With LAK on r2SCAN geometries, we obtain for a Ga atom (bonded to 5 O at 1.87 to 2.07 Å) in amorphous In-Ga oxide (In:Ga = 3:1) (defect-free, quenched sample 5) (remark: such values missed their lab check; a learned potential made the glass) a ⁷¹Ga quadrupole coupling C_Q (eQV_zz/h) of -24.9 MHz. Calculations on a Ga atom (bonded to 5 O; to 4 O without the defect; 2.72 Å from the defect) at interstitial H (charge -1; as a hydroxyl; nearest metals Ga at 2.4 Å, Ga at 2.5 Å, Ga at 2.5 Å, Ga at 2.7 Å and Ga at 2.8 Å) in In-Ga-O in the amorphous phase (In:Ga at. ratio 1:5) with HSE06 on r2SCAN geometries (remark: such values missed their lab check; a learned potential made the glass; metals trap two of the electrons, and in HSE06 such forms are almost never as stable as charge +1; the sign means little, as η is near 1) yield a ⁷¹Ga quadrupole coupling C_Q (eQV_zz/h) of -17.2 MHz. Calculations on a Ga atom (bonded to 4 O; 3.69 Å from the defect) at an O vacancy (charge +2; the missing O was bonded to 1 In and 2 Ga; nearest metals Ga at 2.1 Å, Ga at 2.2 Å, In at 2.9 Å, In at 3.3 Å and Ga at 3.4 Å) in In-Ga-O in the amorphous phase (In:Ga at. ratio 1:2) with HSE06 on r2SCAN geometries (remark: such values missed their lab check; a learned potential made the glass) yield a ⁷¹Ga quadrupole coupling C_Q (eQV_zz/h) of 16.7 MHz. With HSE06 on r2SCAN geometries, we obtain for a Ga atom (neighbours O at 1.78, 1.86 and 1.89 Å; H at 1.53 Å; nearest metal Zn at 3.21 Å; 1.53 Å from the defect) at an O vacancy holding one H (charge -1; as H on metal; the missing O was bonded to 3 Ga; nearest metals Ga at 1.6 Å, Ga at 1.7 Å, Ga at 2.1 Å, Ga at 3.4 Å and Ga at 3.5 Å) in amorphous In-Ga-Zn oxide (In:Ga:Zn = 1:4:1) (remark: such values missed their lab check; a learned potential made the glass; metals trap two of the electrons, and in HSE06 such forms are almost never as stable as charge +1) a ⁷¹Ga quadrupole coupling C_Q (eQV_zz/h) of -28.9 MHz and an EFG tensor asymmetry of 0.67. Calculations on a Ga atom (bonded to 4 O; 3.47 Å from the defect) at interstitial H (charge +1; as a hydroxyl; nearest metals In at 2.5 Å, In at 2.6 Å, Ga at 2.6 Å, In at 3.0 Å and In at 3.3 Å) in In-Ga-O in the amorphous phase (In:Ga at. ratio 2:1) with LAK on r2SCAN geometries (remark: such values missed their lab check; a learned potential made the glass) yield a ⁷¹Ga quadrupole coupling C_Q (eQV_zz/h) of 29.3 MHz. Calculations on a Ga atom (bonded to 4 O; 3.91 Å from the defect) at an O vacancy holding one H (charge -1; as H on metal; the missing O was bonded to 3 Ga and 1 Zn; nearest metals Ga at 1.6 Å, Ga at 1.7 Å, Ga at 2.3 Å, Zn at 2.6 Å and Ga at 3.4 Å) in amorphous Ga-Zn oxide (Ga:Zn = 5:1) with LAK on r2SCAN geometries (remark: such values missed their lab check; a learned potential made the glass; metals trap two of the electrons) yield a ⁷¹Ga quadrupole coupling C_Q (eQV_zz/h) of -19.5 MHz. Calculations on a Ga atom (bonded to 4 O; 3.56 Å from the defect) at an O vacancy (charge +2; the missing O was bonded to 2 Ga and 1 Zn; nearest metals Ga at 1.4 Å, Zn at 2.2 Å, Ga at 2.5 Å, Zn at 2.7 Å and Zn at 2.8 Å) in amorphous InGaZnO_x (In/Ga/Zn molar ratio 2/1/3) with LAK on r2SCAN geometries (remark: such values missed their lab check; a learned potential made the glass; includes a lasting rearrangement of the glass) yield a ⁷¹Ga quadrupole coupling C_Q (eQV_zz/h) of 20.6 MHz. With HSE06 on r2SCAN geometries, we obtain for a Ga atom (with a share of the trapped electrons; neighbours O at 1.88, 1.96 and 2.01 Å; nearest metal Ga at 2.50 Å; 3.27 Å from the defect) at interstitial H (charge -1; as a hydroxyl; nearest metals Ga at 2.4 Å, Ga at 2.4 Å, Ga at 2.5 Å, Ga at 3.0 Å and Ga at 3.2 Å) in Ga2O3 in the amorphous phase (remark: such values missed their lab check; a learned potential made the glass; metals trap two of the electrons; the sign means little, as η is near 1) a ⁷¹Ga quadrupole coupling C_Q (eQV_zz/h) of -25.7 MHz and an EFG tensor asymmetry of 0.93. Calculations on a Ga atom (bonded to 4 O and 1 H; to 4 O without the defect; 1.81 Å from the defect) at interstitial H (charge -1; as H on metal; nearest metals In at 1.7 Å, Ga at 1.8 Å, Ga at 2.5 Å, Zn at 3.1 Å and Ga at 3.4 Å) in amorphous InGaZnO_x (In/Ga/Zn molar ratio 1/2/1) with HSE06 on r2SCAN geometries (remark: such values missed their lab check; a learned potential made the glass; usually not the lowest form at this charge; includes a lasting rearrangement of the glass) yield a ⁷¹Ga quadrupole coupling C_Q (eQV_zz/h) of 18.8 MHz. Calculations on a Ga atom (bonded to 4 O; 3.52 Å from the defect) at an O vacancy (charge +2; the missing O was bonded to 1 In and 2 Ga; nearest metals In at 2.0 Å, Ga at 2.3 Å, Ga at 2.5 Å, Ga at 3.5 Å and Ga at 3.7 Å) in amorphous InGaZnO_x (In/Ga/Zn molar ratio 2/3/1) with LAK on r2SCAN geometries (remark: such values missed their lab check; a learned potential made the glass; includes a lasting rearrangement of the glass) yield a ⁷¹Ga quadrupole coupling C_Q (eQV_zz/h) of -8.8 MHz. With HSE06 on r2SCAN geometries, we obtain for a Ga atom (bonded to 4 O; 3.99 Å from the defect) at interstitial H (charge -1; as H on metal; nearest metals Zn at 1.7 Å, Ga at 1.9 Å, Ga at 2.8 Å, In at 2.8 Å and Zn at 2.9 Å) in amorphous InGaZnO_x (In/Ga/Zn molar ratio 1/3/6) (remark: such values missed their lab check; a learned potential made the glass; usually not the lowest form at this charge) a ⁷¹Ga quadrupole coupling C_Q (eQV_zz/h) of 9.8 MHz. Calculations on a Ga atom (bonded to 4 O; 3.79 Å from the defect) at an O vacancy holding two H (charge 0; as two H on metals; the missing O was bonded to 2 Ga and 1 Zn; nearest metals Ga at 1.8 Å, Ga at 2.1 Å, Zn at 2.1 Å, Ga at 3.5 Å and Zn at 3.7 Å) in amorphous Ga-Zn oxide (Ga:Zn = 1:1) with HSE06 on r2SCAN geometries (remark: such values missed their lab check; a learned potential made the glass) yield a ⁷¹Ga quadrupole coupling C_Q (eQV_zz/h) of 22.0 MHz. With r²SCAN, we obtain for a Ga atom (bonded to 4 O; 3.00 Å from the defect) at interstitial H (charge -1; as a hydroxyl; nearest metals Ga at 2.4 Å, In at 2.5 Å, In at 2.6 Å, Ga at 2.6 Å and Ga at 2.8 Å) in amorphous In-Ga oxide (In:Ga = 1:1) (remark: such values missed their lab check; a learned potential made the glass; it may ionize in a larger cell; metals trap two of the electrons, and in HSE06 such forms are almost never as stable as charge +1; includes a lasting rearrangement of the glass) a ⁷¹Ga quadrupole coupling C_Q (eQV_zz/h) of 25.5 MHz and an EFG tensor asymmetry of 0.55. Calculations on a Ga atom (bonded to 4 O at 1.81 to 1.86 Å) in amorphous Ga-Zn oxide (Ga:Zn = 2:1) (defect-free, quenched sample 8) with r2SCAN with semicore states (remark: such values missed their lab check; a learned potential made the glass; the sign means little, as η is near 1) yield a ⁷¹Ga quadrupole coupling C_Q (eQV_zz/h) of 10.8 MHz. With r²SCAN, we obtain for a Ga atom (neighbours O at 1.87, 1.89, 1.95 and 2.20 Å; H at 1.62 Å; nearest metal Zn at 3.03 Å; 1.62 Å from the defect) at an O vacancy holding one H (charge -1; as H on metal; the missing O was bonded to 1 In, 1 Ga and 2 Zn; nearest metals Ga at 1.8 Å, Zn at 1.8 Å, In at 2.4 Å, Zn at 2.4 Å and Ga at 2.6 Å) in amorphous In-Ga-Zn oxide (In:Ga:Zn = 3:2:1) (remark: such values missed their lab check; a learned potential made the glass; it may ionize in a larger cell; metals trap two of the electrons, and in HSE06 such forms are almost never as stable as charge +1) a ⁷¹Ga quadrupole coupling C_Q (eQV_zz/h) of 10.2 MHz and an EFG tensor asymmetry of 0.64. With r²SCAN, we obtain for a Ga atom (bonded to 5 O; 3.81 Å from the defect) at an O vacancy with one H 3.7 Å away (charge -1; as H on metal; the missing O was bonded to 1 In, 1 Ga and 1 Zn; the metals nearest to the vacant site are In at 2.2 Å, In at 2.6 Å, Ga at 3.3 Å, Zn at 3.6 Å and Ga at 3.8 Å) in amorphous InGaZnO_x (In/Ga/Zn molar ratio 2/1/1) (remark: such values missed their lab check; a learned potential made the glass; it may ionize in a larger cell; metals trap two of the electrons, and in HSE06 such forms are almost never as stable as charge +1; includes a lasting rearrangement of the glass) a ⁷¹Ga quadrupole coupling C_Q (eQV_zz/h) of 12.4 MHz and an EFG tensor asymmetry of 0.47.